gaseous Pt(C2H4)(CO)3 (name: tricarbonyl(ethylene)platinum) was studied in G0W0@ωB97X-D3(BJ)//ωB97X-D3(BJ) (remark: not checked against measurements), where its binding energy of occupied level 1, counted from the highest, with levels of like energy grouped equals 8.4 eV, its binding energy of occupied level 2, counted from the highest, with levels of like energy grouped equals 8.8 eV, its binding energy of occupied level 3, counted from the highest, with levels of like energy grouped equals 10.8 eV, its binding energy of occupied level 4, counted from the highest, with levels of like energy grouped equals 12.1 eV, its binding energy of occupied level 5, counted from the highest, with levels of like energy grouped equals 13.5 eV and its binding energy of occupied level 6, counted from the highest, with levels of like energy grouped equals 15.2 eV.
An In atom (with a share of the trapped electrons; neighbours O at 2.10, 2.10 and 2.14 Å; nearest metal Zn at 2.59 Å; 3.96 Å from the defect) at interstitial H (charge -1; as a hydroxyl; nearest metals Zn at 2.6 Å, Zn at 2.6 Å, In at 2.6 Å, In at 2.8 Å and In at 2.8 Å) in amorphous In-Ga-Zn oxide (In:Ga:Zn = 2:1:3) was studied in LAK on r2SCAN geometries (remark: such values missed their lab check, which had only other elements; a learned potential made the glass; it may ionize in a larger cell; metals trap two of the electrons, and in HSE06 such forms are almost never as stable as charge +1; includes a lasting rearrangement of the glass), where its ¹¹⁵In NQCC (C_Q) equals -289 MHz and its electric field gradient asymmetry parameter equals 0.76.
Within HSE06-D3(BJ) on r2SCAN+rVV10 geometries, a bilayer of α-In2Se3-type Al2Te3 (fourfold side up) on α-In2Se3-type Al2Te3 (fourfold side down) midway between AbBcA BaCcB and AbBcA CbAaC stacking (sites labeled bottom to top, uppercase for anions and lowercase for cations) (remark: not checked against measurements; sensitive to the layer spacing, which this method didn't relax) is found to have a ΔE vs. AbBcA BaCcB stacking of 35.24 meV per unit cell.
The reaction Ta-N + CH3OH → Ta-OCH3 + H-N of one molecule with one Ta-N bond in amorphous Ta3N5 (at one 2.11 Å bond picked for a low transition state, with the attacked Ta bonded to 6 N, and the leaving N to 4 Ta at angles of 95°, 119° and 148° to the bond, with the molecule beside it, before it reacts) was studied in r2SCAN+rVV10 (remark: a learned potential made the glass; other bonds change too), where its internuclear distance r between the attacked tantalum and the leaving nitrogen equals 2.15 Å, its interatomic distance from the attacked Ta center to the O of the reacting molecule equals 2.20 Å, its distance between the attacking molecule's oxygen and the transferring hydrogen equals 1.04 Å and its distance between the leaving-group nitrogen and the transferring hydrogen equals 2.29 Å.
Within DFT (PBEsol), Al diffusion along the coincidence interface of Cu(111) with bcc Ta(110) (domain matching at 14:10 surface unit cells, 10.2° twist, Ta carrying strains of 3.1% and -2.7%) (remark: the same calculation in r2SCAN missed its lab check; an idealized interface) is found to have a ΔE_seg (reference: most stable solute site in bulk Cu, negative = segregation favored) of -0.04 eV.
the transition state for diffusion of Cl into the Si-terminated tetragonal MoSi2(112) surface (1.2 Cl atoms/nm², between its most stable site on the surface and that up to 2.15 Å deep) was studied in rev-vdW-DF2 (remark: the saddle leads to a state with a displaced host atom), where its signed vertical distance of Cl above the clean slab's top atoms equals -2.03 Å, its r(Cl–nearest Mo) equals 2.31 Å, its r(Cl–nearest Si) equals 2.35 Å and its Bader charge on Cl equals -0.75 e.
A Zn atom (bonded to 4 O and 1 H; to 4 O without the defect; 2.23 Å from the defect) at an O vacancy holding one H (charge -1; as H on metal; the missing O was bonded to 2 Ga and 1 Zn; nearest metals Ga at 1.4 Å, Ga at 1.6 Å, Zn at 1.7 Å, Zn at 3.2 Å and Zn at 3.3 Å) in amorphous oxide of Ga and Zn in the atomic ratio 1:5 was studied in LAK on r2SCAN geometries (remark: such values missed their lab check; a learned potential made the glass; it may ionize in a larger cell; metals trap two of the electrons, and in HSE06 such forms are almost never as stable as charge +1), where its nuclear quadrupole coupling constant C_Q of ⁶⁷Zn equals 18.7 MHz.
A Cd substitutional on Al in platinum dialuminide [Fm-3m] (chemical potentials bounded by the elemental phases or spontaneous vacancy formation, competing compounds not considered) was studied in optB86b-vdW on r2SCAN geometries (remark: not checked against measurements), where its heat of solution of bulk cadmium at the Pt-rich limit equals -0.05 eV and its heat of solution of bulk cadmium at the Al-rich limit equals 1.28 eV.
Within ωB97X-D3(BJ), the reactant complex of the gas-phase ligand exchange V(N(CH3)2)4 + AlCl3 → V(N(CH3)2)3Cl + Al(N(CH3)2)Cl2 (calculated as a doublet) is found to have a d(V–N) for the bond broken by the reaction of 2.06 Å, a Mayer bond order of the V–N bond broken in the reaction of 0.55, a d(Al–Cl) for the bond broken by the reaction of 2.14 Å, a Mayer bond order of the Al–Cl bond broken in the reaction of 1.03, a r(V–Cl) for the bond made in the reaction of 3.43 Å and a V-Cl MBO (bond formed on reaction) of 0.12.
Within RPBE, a single adatom of Pd at a step of type A (square microfacet) on Cu(111) (remark: the same calculation in r2SCAN+rVV10 missed its lab check on metal adatoms) is found to have an E_ads(step foot) relative to the gas-phase atom (negative = exothermic) of -3.227 eV.
the gas-phase dissociative electron attachment e⁻ + Pt(CO)2(py) → Pt(CO)(py)⁻ + CO (py: pyridine) was studied in ωB97M-V//ωB97X-D3(BJ) (remark: not checked against measurements), where its 0 K thermochemical threshold energy equals -0.16 eV.
A Pd substitutional on Si in 4H-carborundum (4H polytype, charge -1, spin 3/2, on the hexagonal site of Si, about C3v symmetry, nucleus: Si with 4 C at 1.83 to 1.90 Å, 3.09 Å from the atom with the most spin, mean of 6 alike) was studied in DD-PBE0 on HSE06 geometries, where its net spin within the atom's Voronoi cell equals 0.025 electrons.